Simulation summary

rhombohedral SrSn2As2 (R-3m), temperature: 600, doping: 20 | DFT (r2SCAN) | PF(best axis)/PF(polycrystal) for electron doping 1.31